Computed values

alpha-BeO, H_O center, charge state -1, off-site H (interstitial–vacancy-like), free-carrier scattering neglected, directionally averaged by PBEsol (partly with r2SCAN force constants) + T-matrix and Boltzmann transport (remark: the same calculation in r2SCAN missed its lab check on dopants that give free carriers; the defect's scattering is probably a little low) -> lattice thermal conductivity at 300 K for a defect concentration of 1 × 10¹⁷ cm⁻³ 370 W/m·K, κ_lat(300 K) at a defect concentration of 1×10¹⁸ cm⁻³ 365 W/m·K, lattice heat conductivity for 1 × 10¹⁹ defects per cubic centimeter at 300 K 320 W/m·K, κL at 300 K with 1 × 10²⁰ defects/cm³ 169 W/m·K, κph (T = 300 K, n_def = 1 × 10²¹ cm⁻³) 56.6 W/m·K
(0001)-oriented 4H-SiC whose topmost Si atoms each carry one OH, reaction O-H* + Ru(EtCp)2 → O-Ru(EtCp)* + EtCpH (Ru(EtCp)2 = bis(ethylcyclopentadienyl)ruthenium), in-plane cell area 0.98 nm² by HSE06-D3(BJ)//r2SCAN+rVV10 (remark: not checked against measurements; on the hexagonally stacked one of this polytype's two terraces) -> energy of the separated products relative to the separated reactants 1.53 eV
C solute at the Σ9(221)[1-10] STGB in fcc Ir, 1 solute atom per 0.89 nm² by DFT-PBEsol (remark: only its sign in r2SCAN was checked against measurements) -> solute-induced change in the work of separation per solute atom in the Rice-Wang model, lowest-energy site on either fracture surface (negative = embrittling) -0.54 eV
β polymorph of Si3N4 with 4.5 NH2 and 4.5 NH per nm² on its (10-10) facet, recoil ejection of NH2 from the surface, NH2 launched as a whole along the outward normal, its N having 1 bond to surface Si and lying 0.52 Å below the outermost atom, 1.32 nm² surface cell, T = 0 K by RPBE on r2SCAN geometries (remark: not checked against measurements) -> ΔE for removal of neutral NH2 to infinity (all atoms frozen) 4.27 eV
hydrogen interstitial (H_i) in amorphous In2O3, sample-averaged value by r2SCAN + transition-state theory (remark: a learned potential made the glass; the activation energy is too high, to judge by measurements) -> log10(D [cm²/s]) (q = +1, T = 100 °C) -18.8, log10(D [cm²/s]) (q = +1, T = 200 °C) -15.1, log10(D [cm²/s]) (q = +1, T = 300 °C) -12.7, log10(D [cm²/s]) (q = +1, T = 400 °C) -11.1
N on O's site in amorphous InGaZnO4 of low density (4.75 g/cm³), at an O site originally bonded to Ga at 1.86 Å, Ga at 1.89 Å, In at 2.23 Å by HISS (remark: a learned potential made the glass; not checked against measurements, and a related check on crystals missed; one site in one model) -> energy of reaction of ½N2 with the oxygen vacancy of charge 0 to give a filled site of charge -1 (Fermi level at the bottom of the conduction band, negative if energetically favourable) -0.92 eV, energy of reaction of ½N2 with the oxygen vacancy of charge +2 to give a filled site of charge -1 (Fermi level at the bottom of the conduction band, negative if energetically favourable) -1.83 eV
Zr(NEtMe)4 adsorbed on bare W(110), coverage 0.67 per nm², intact by r2SCAN+rVV10 -> net Bader charge of the adsorbate -0.39 e, work function change upon adsorption -1.72 eV
the gas-phase reaction ReCp(CO)2(SMe2) → ReCp(CO)(SMe2) + CO by PBE0-D3(BJ) (remark: not checked against measurements) -> bond dissociation energy at 298 K (as an enthalpy) 295.1 kJ/mol, entropy of reaction at 298 K and 1 bar 167 J/(mol K)
gas-phase dissociation Al(SiMe3)Cl → Al(SiMe3) + Cl by r2SCAN-D4//ωB97X-D3(BJ) (remark: not checked against measurements) -> BDE at 0 K 4.37 eV
monoclinic ZrO2, (C_O–C_O) defect complex, charge +4, at a 3-fold site of O, C1 symmetry, local vibrational mode: the 2nd highest of 3 by DFT (r2SCAN) -> modal KE fraction on the other defect C 0.72, squared amplitude of the normalised mass-weighted eigenvector on one O atom at a distance of 1.37 Å from the defect C 0.14, squared amplitude of the normalised mass-weighted eigenvector on one O atom at a distance of 1.38 Å from the defect C 0.10
Pd⁻ production from gas-phase PdI by electron attachment with I atom loss by r2SCAN-D4//ωB97X-D3(BJ) (remark: not checked against measurements; includes a large, rough spin-orbit shift) -> thermochemical threshold at 0 K 1.64 eV
NbN in P-6m2, Co migration by the vacancy mechanism, on Nb's site, paired with a vacancy of Nb by RPBE on r2SCAN geometries (remark: not checked against measurements; activation energies built on it missed their lab check) -> Em in the (001) plane 2.61 eV, upper bound on the migration barrier for three-dimensional diffusion 3.54 eV, highest transition-state energy among the impurity hops, referenced to the ground-state impurity–vacancy complex 1.59 eV